At the r²SCAN+U level, ordered W₀.₅Mo₀.₅O₃ (space group P2₁/c) shows a static dielectric constant ε0 of 106.7.